Computed values

tetragonal CuInSiSe4 [#82] by HSE06 => calculated minimum direct energy gap 2.15 eV
tetragonal ReAlGe [#129] by r2SCAN+rVV10 => shear modulus μ 164 GPa, tensile modulus 391 GPa
tetragonal SrMgIn3 [#119] by r2SCAN => bulk modulus B0 42 GPa
trigonal CaZn2P2 [#164] by AMSET without the carriers' screening of phonons (r2SCAN's bands fitted to HSE06's, with spin-orbit coupling) => AMSET electron drift mobility at T = 600 K 46 cm²/Vs, maximum n-type power factor at 600 K (AMSET) 28.5 μW/(cm K²), S (AMSET, ne = 10¹⁹ cm⁻³, T = 600 K) -394 μV K⁻¹, peak n-type ZT at 600 K with an assumed lattice thermal conductivity 0.91, second-best-axis μn at 600 K computed with AMSET 65 cm²/Vs, Fröhlich scattering rate for electrons in the pristine material at 600 K 101.1 per ps
K2BeO2 [P21/c] by r2SCAN => electron density-of-states effective mass 0.48 m0, hole density-of-states effective mass 21.65 m0, smallest vertical gap to the next band up among states near the conduction band edge 2.04 eV, lightest principal electron mass 0.45 m0, largest principal value of the conduction-band effective mass tensor 0.53 m0, abs(Ec↑ − Ec↓) 0.00 eV
rhombohedral ordered Mg0.5Hg0.5O [#166] by HSEsol, of the electrons alone, at long wavelengths => optical birefringence 0.185, RI 2.130
Mn2Co3Si [Cmmm], (010) surface by r2SCAN => work function Φ 4.72 eV
trigonal ordered Mg0.5Hg0.5Se0.5S0.5 [#156] by r2SCAN => enthalpy of formation -0.89 eV per atom
orthorhombic Mg6GaGe2 [#71] by r2SCAN+rVV10, from the Fermi surface => average plasma frequency 3.31 eV
monoclinic GaV2O6 [#8] by r2SCAN+U => shear modulus μ 63 GPa, tensile modulus 164 GPa
monoclinic Ag3Al5 [#8] by r2SCAN => shear modulus μ 43 GPa, tensile modulus 112 GPa
BaGa2O3S [Imm2] by HSE06 => magnetization M 0.00 μB/atom
monoclinic Na2ZnGeO4 [#7] by HSE06 => calculated minimum direct energy gap 4.62 eV, calculated band-gap energy (incl. SOC) 4.53 eV, theoretical density 3.84 g cm⁻³, E_compound − E_competing phases -25 meV per atom
Ti4S [P2/c] by r2SCAN, intrinsic part, bands filled at 300 K => collinear spin Hall conductivity from r2SCAN with spins parallel to the spin current 30 ħ/e S/cm, intrinsic spin Hall conductivity calculated with r²SCAN -31 ħ/e S/cm
tetragonal ordered Hf0.5Zr0.5TiAs [#107] by r2SCAN => photon-energy span of the hyperbolic band 0.00 eV, chroma 2, CIE 1976 lightness (L*) 76.2, red–green coordinate a* 1, b* 1, minimum plasma frequency over polarization directions 2.10 eV
orthorhombic Sc12Ni5In [#71] by r2SCAN => calculated band-gap energy 0.00 eV
rhombohedral Fe2Co4GaSi [#166] by r2SCAN => maximum local magnetic moment 3.00 μ_B, spontaneous magnetization 1.44 T, Fermi-level spin polarization magnitude 100 %, energy advantage of parallel spin alignment over the best alternative arrangement 181 meV per magnetic atom
GdTl3 [Pm-3m] by PBEsol => highest spin polarisation of the phonon-limited conductivity along any direction 0.00 %, magnitude of the mean spin polarization P of the phonon-limited conductivity 0.00 %, electrical resistivity due to phonon scattering at room temperature along the least resistive direction 18.89 uOhm cm
orthorhombic Ca3PbSe4 [#47] by HSEsol => calculated minimum direct energy gap 2.48 eV, calculated band-gap energy (incl. SOC) 1.80 eV, theoretical density 5.07 g cm⁻³, E_compound − E_competing phases 14 meV per atom
monoclinic Y2CoSi2 [#12] by PBEsol => bulk modulus B0 107 GPa
orthorhombic Mg2TaN3 [#36] by PBE0 => calculated band-gap energy 4.97 eV
rhombohedral Ce6WO12 [#148] by r2SCAN (remark: the magnetic order is undecided) => magnetization M 0.32 μB/atom
orthorhombic Al2SiO5 [#58] by HSE06 => calculated minimum direct energy gap 6.86 eV, theoretical density 3.15 g cm⁻³, E_compound − E_competing phases -3 meV per atom [measured: band gap 9.2 eV (andalusite, 300 K, normal-incidence specular reflectance), density 3.2 g/cm³ (andalusite, approximate)]
tetragonal Sr2CuO3Cl [#129] by r2SCAN+U+rVV10 => bulk modulus B0 82 GPa